Within r2SCAN+rVV10, Ba3Cu2Sb4 (C2/m) is found to have an abs. cross section per particle volume (small sphere in water, 400–700 nm) of 17 μm²/μm³ and an abs. cross section per particle volume (small sphere in water, 700–1350 nm) of 4.4 μm²/μm³.

Within r2SCAN+rVV10, Cs4CeAc3Se8 (R-3m) is found to have an E above hull of 4 meV atom⁻¹, a cohesive energy E_c of 4.62 eV/atom, a mass density of 5.51 g/cm3 and a ΔH_f (incl. SOC) of -2.077 eV/atom.